formula; space group; case; functional; theoretical gap between filled and empty levels [eV]
Si5Ge4Sn; C2; Sb substituting for Sn, 16.7% Sb; mBJ; 0.000